According to r²SCAN+U+rVV10, orthorhombic CuMgO₂ (Cmme, #67) has a formation energy from the elements of -1.91 eV/atom.